Task: estimate the DFT (r2SCAN) result for HgZnS2 (space group P3m1) (+1% biaxial strain parallel to (11-20)).
Answer: cell parameter a 3.993 Å, c lattice constant 33.53 Å, density ρ 5.985 g/cc, average nearest-neighbor distance 2.416 Å, smallest first-neighbour distance of mercury 2.522 Å and distance from Hg to its farthest first-shell neighbor 2.555 Å

Q: What does DFT (PBEsol) give for Cu3Au-type Pt3Zn (in the Pt3Ag lattice)?
A: The D(E) averaged from about 0.2 eV below to about 0.2 eV above EF is 0.981 states/eV per atom, the VRH shear modulus G is 65.06 GPa, the modulus of elasticity (Hill average) is 175.1 GPa, the elastic stiffness constant C11 is 246.7 GPa, the elastic stiffness constant C12 is 160.9 GPa and the elastic stiffness constant C44 is 86.02 GPa.